BiLi₂IO₆ (R-3) | r2SCAN+SOC | r2SCAN band gap with spin-orbit coupling: 2.24 eV
lead uranium vanadium oxide (PbUV₂O₉) (P2₁/c) | r2SCAN+SOC | r2SCAN band gap with spin-orbit coupling: 2.20 eV